Task: estimate the GGA-PBEsol result for the gallium vanadium carbide GaVC2 (P3m1) (+4.5% uniaxial strain along [0001], other dimensions held).
Answer: mean nearest-neighbour (NN) spacing 1.937 Å, shortest bond length from Ga to its first coordination sphere 1.992 Å and maximum first-shell Ga–neighbour separation r_max 2.077 Å

Task: estimate the GGA-PBEsol result for Mo6GaAl (Pm-3).
Answer: DOS near E_F (about ±0.2 eV) 0.444 states/eV per atom